When the bond scission of adsorbed CH2CHCHCH2O that gives CH2CHCCH2O* and H* on ruthenium (10-11) is calculated with r²SCAN+rVV10//rev-vdW-DF2 (remark: not checked against measurements), the reaction energy (each species adsorbed separately) is -0.52 eV.
When Ti(NH2)(HI)* dissociation into Ti(NH2)* and HI* on the N/Ti-terminated TiN(100) surface is calculated with optB88-vdW//rev-vdW-DF2 (remark: this method puts whole depositions too far uphill), the reaction energy (each species adsorbed separately) is 0.65 eV.
When cleavage of hydrogen from surface-bound Ti(C2H5)I3, with Ti(C2H4)I3 and H both staying adsorbed, on Al3Ti(110) terminated by aluminum is calculated with r²SCAN+rVV10//rev-vdW-DF2 (remark: this method puts whole depositions too far uphill; may include the slab's own magnetism), the reaction energy (each species adsorbed separately) is 0.41 eV.
We ran RPBE//rev-vdW-DF2 on the reaction Mo((CH3)3CN)N* → Mo((CH3)3CN)* + N* on Mo/N-terminated β-Mo2N(001) (remark: this method puts whole depositions too far uphill; the program warned about an electronic state) and found that its reaction energy (each species adsorbed separately) is 0.50 eV.
When the reaction O-H* + Al(iBu)3 → O-Al(iBu)2* + isobutane (Al(iBu)3 = triisobutylaluminium) on methylated amorphous SiO2 with 2.8 Si-CH3/nm² and 1.4 OH/nm² (model of SiOCH) (1.45 nm² surface unit cell) is calculated with HSE06-D3(BJ)//r²SCAN+rVV10 (remark: not checked against measurements; one patch of a glass that a learned potential made; the slab may have a lower form), the reaction energy (from the separated reactants to the adsorbed products) is -2.85 eV, the reaction energy (from the separated reactants to the separated products) is -2.43 eV and the desorption energy of the gaseous product is 0.42 eV.
We ran HSE06-D3(BJ)//r²SCAN+rVV10 on the reaction triazole → C2H2N3* + H* (by N-H scission, opening one of the surface's Si-N bonds; triazole = 1,2,4-triazole) on amorphous Si3N4 with 4.3 NH2 and 4.3 NH per nm² (1.16 nm² cell) (remark: not checked against measurements; its edge-sharing tetrahedra may be unusually reactive; one patch of a glass that a learned potential made; the slab has a lower form) and found that its reaction energy (from the separated reactants to the adsorbed products) is -0.92 eV.
We ran r²SCAN+rVV10//rev-vdW-DF2 on the reaction Ir(hfac)* + O* → Ir* + CF3C(O)2CHC(CF3)O* on Ir(111) (hfac: hexafluoroacetylacetonate) (remark: this method puts whole depositions too far uphill) and found that its reaction energy (each species adsorbed separately) is 0.44 eV.
We ran optB88-vdW//rev-vdW-DF2 on cleavage of chlorine from surface-bound SiCl2I, with SiClI and Cl both staying adsorbed, on Mo3Si(110) terminated by silicon (remark: not checked against measurements) and found that its reaction energy (each species adsorbed separately) is 0.16 eV.
We ran PBE0-D3(BJ) on r²SCAN+rVV10 geometries on the reaction Si-N + H2 → Si-H + H-N of one molecule with one Si-N bond in H-containing amorphous SiBCN (8 at.% H, simulated as Si28B24N54C8H10) (for a single typical 1.77 Å bond, target Si 4-fold coordinated by N, leaving N attached to 1 B and 2 Si at 110° and 130° to the bond) (remark: the same calculation in r2SCAN+rVV10 missed its lab check on reaction energies; the glass is a bond-switching model; other bonds change too; this glass's gap and easiest reactions may be those of defects; the attacked bond doesn't fully break) and found that its reaction energy (from the free gas and the empty glass, negative if favourable) is 0.77 eV.
We ran optB88-vdW//rev-vdW-DF2 on cleavage of hydrogen from surface-bound Si3H8, with SiH3SiHSiH3 and H both staying adsorbed, on NbSi2(10-12) terminated by silicon (remark: not checked against measurements) and found that its reaction energy (each species adsorbed separately) is -0.75 eV.
We ran rev-vdW-DF2//r²SCAN+rVV10 on the reaction O-H* + SiCl4 → O-SiCl3* + HCl (first ligand exchange) on hydroxylated monoclinic HfO2(-111), with 2.3 terminal OH and 2.3 bridging OH per nm² (1.31 nm² cell) (remark: not checked against measurements) and found that its reaction energy (from the separated reactants to the separated products) is -1.05 eV, its reaction energy (from the separated reactants to the adsorbed products, before desorption) is -1.37 eV and its desorption energy of the gaseous product is 0.31 eV.
When the reaction C6H6* → cyclo[CCHCHCHCHCH]* + H* on Si-terminated C54-TiSi2(111) precovered with 18.4 Si per nm² (1.36 nm² surface supercell) is calculated with RPBE//rev-vdW-DF2 (remark: not checked against measurements; the surface itself rearranges; the layer rearranges into a lower form than its reference; an adsorbed state may be short-lived; the layer is metastable), the reaction energy (each species adsorbed separately) is -1.34 eV.
We ran RPBE//rev-vdW-DF2 on splitting of SiCl2CH3* into co-products CH3* and SiCl2* on the (110) face of molybdenum (remark: not checked against measurements) and found that its reaction energy (each species adsorbed separately) is 0.29 eV.
When CH3NH(a) → CH2NH(a) + H(a) on Ti5Si3(0001)-Si/Ti is calculated with optB88-vdW//rev-vdW-DF2 (remark: not checked against measurements; the program warned about an electronic state), the reaction energy (each species adsorbed separately) is -0.90 eV.
We ran RPBE//r²SCAN+rVV10 on the etch step HBr(g) → Br (held as an anion, near the surface but with no covalent bond to it) + H (on 1 O) (HBr splitting its H-Br bond, starting over Ga and O) on amorphous InGaZnO4 with an OH coverage of 6.9 nm⁻² (surface unit cell of 1.16 nm²) (remark: not checked against measurements; one patch of a glass that a learned potential made; the surface is metastable, as it has a lower form) and found that its reaction energy (from the separated reactants to the product) is -0.53 eV.
When the reaction CH2CH* → CH2* + CH* on Cu(111) is calculated with rev-vdW-DF2 (remark: not checked against measurements), the reaction energy (each species adsorbed separately) is 1.44 eV.
We ran optB88-vdW//rev-vdW-DF2 on N–O bond cleavage in adsorbed NO on Rh(211), leaving N* and O* (remark: not checked against measurements) and found that its reaction energy (each species adsorbed separately) is -1.04 eV.
We ran r²SCAN+rVV10//rev-vdW-DF2 on the bond scission of adsorbed CH2CHCO that gives CHCHCO* and H* on cobalt (0001) (remark: not checked against measurements) and found that its reaction energy (each species adsorbed separately) is -0.03 eV.
When the reaction Ni(cyclo[CCHCHCHCH])(CH2CHCH2)* → Ni(CH2CHCH2)* + cyclo[CCHCHCHCH]* on Ni-terminated δ-Ni2Si(100) (axes b < a < c) is calculated with optB88-vdW//rev-vdW-DF2 (remark: this method puts whole depositions too far uphill), the reaction energy (each species adsorbed separately) is 0.44 eV.
We ran rev-vdW-DF2 on the reaction Ru(C6H6)(chd)* → Ru(cyclo[CCHCHCHCHCH])(chd)* + H* on Ru/Si-terminated CsCl-type RuSi(110) (chd: 1,3-cyclohexadiene) (remark: this method puts whole depositions too far uphill) and found that its reaction energy (each species adsorbed separately) is -1.32 eV.
We ran RPBE//r²SCAN+rVV10 on the reaction C4H7O* + H2 → butanal + H* at a full inhibitor layer of butanal (bound by butanal → C4H7O* + ½ H2; 4.0 per nm²) on clean tungsten (110) surface (1.48 nm² surface unit cell) (remark: r2SCAN+rVV10 missed its lab check on layers' densities and losses) and found that its reaction energy (from the separated reactants to the adsorbed products) is -0.61 eV, its reaction energy (from the separated reactants to the separated products) is -0.14 eV, its reaction energy (from the separated reactants to the separated products, with the surface annealed) is -0.41 eV and its desorption energy of the gaseous product is 0.48 eV.
When the elementary step WO2F* + * → WO2* + F* on tetragonal WSi2(112) with Si termination is calculated with RPBE//rev-vdW-DF2 (remark: this method puts whole depositions too far uphill; the surface itself rearranges), the reaction energy (each species adsorbed separately) is -0.52 eV.
We ran r²SCAN+rVV10 on the reaction Si-H + HF → Si-F + H2 of one molecule with one Si-H bond in hydrogenated amorphous silicon carbide (SiC:H) with 42% H (modelled as Si40C44H60) (lowest found in a search over such bonds) (remark: this method missed its lab check on reaction energies; the glass is a bond-switching model) and found that its reaction energy (from the free gas and the empty glass, with the by-product removed to the gas, negative if favourable) is -1.56 eV.
When N(CH3)2(a) → CH3NCH2(a) + H(a) on RhAl(110)-Al/Rh is calculated with rev-vdW-DF2 (remark: not checked against measurements), the reaction energy (each species adsorbed separately) is -0.07 eV.
We ran r²SCAN+rVV10//rev-vdW-DF2 on the reaction SiHOC(CH3)(CHC(CH3)(O))* → acac* + SiH* on Ni/Si-terminated NiSi(111) (acac: acetylacetonate) (remark: not checked against measurements) and found that its reaction energy (each species adsorbed separately) is -0.90 eV.
We ran rev-vdW-DF2 on the bond scission of adsorbed CH3CH(CH3)NCHCNC(CH2)CH2 that gives CH3CH(CH2)NCHCNC(CH2)CH2* and H* on nickel (111) (remark: not checked against measurements) and found that its reaction energy (each species adsorbed separately) is 0.15 eV.
When SiO* dissociation to O* and Si* on the Al/Co-terminated CoAl(110) surface is calculated with optB88-vdW//rev-vdW-DF2 (remark: not checked against measurements), the reaction energy (each species adsorbed separately) is -0.08 eV.
We ran optB88-vdW//rev-vdW-DF2 on the reaction SiH2SiH2* → 2 SiH2* on Mo/Si-terminated tetragonal MoSi2(110) (remark: not checked against measurements) and found that its reaction energy (each species adsorbed separately) is -0.25 eV.
When Ta(CH3O)2(NH)* decomposition to Ta(CH3O)2* and NH* over the N-terminated (10-11) facet of epsilon-TaN is calculated with r²SCAN+rVV10//rev-vdW-DF2 (remark: this method puts whole depositions too far uphill), the reaction energy (each species adsorbed separately) is 0.46 eV.
We ran rev-vdW-DF2//r²SCAN+rVV10 on the etch step (*Ge)(*Si)(*SiH)SiH + H(g) → (*Ge)(*Si)SiH2 + *SiH• (H• breaking the Si-Si dimer bond; Ge in place of one of the site's Si neighbours) on silicon (100)-(2×1) with a single hydrogen on each dimer atom (surface unit cell of 1.18 nm²) (remark: not checked against measurements) and found that its reaction energy (from the separated reactants to the product) is -1.36 eV.
We ran RPBE//r²SCAN+rVV10 on the reaction O-InMe2* + O → O-InMe(CH2)* + OH (hydrogen abstraction by a radical; following O-H* + InMe3 → O-InMe2* + CH4; the grafted In is bonded to one O and one OH of the surface) on hydroxylated bixbyite In2O3(111), with 3.4 bridging OH per nm² (1.78 nm² cell) (remark: not checked against measurements) and found that its reaction energy (from the separated reactants to the separated products) is -0.20 eV.
We ran optB88-vdW//rev-vdW-DF2 on the reaction Ru(chd)(CO)2* → Ru(chd)(CO)* + CO* on Al-terminated RuAl(100) (chd: 1,3-cyclohexadiene) (remark: this method puts whole depositions too far uphill) and found that its reaction energy (each species adsorbed separately) is 0.48 eV.